First-principles data

1. Sr2Pt2In (Immm): r2SCAN elastic constant (C44) 22.1 GPa, elastic constant (C55) 27.9 GPa, elastic constant (C66) 38.0 GPa
2. paraelectric Al2BaO4: r2SCAN elastic constant (C11) 146 GPa, elastic constant (C12) 65.9 GPa, elastic constant (C13) 51.0 GPa, elastic constant (C33) 225 GPa, elastic constant (C44) 28.5 GPa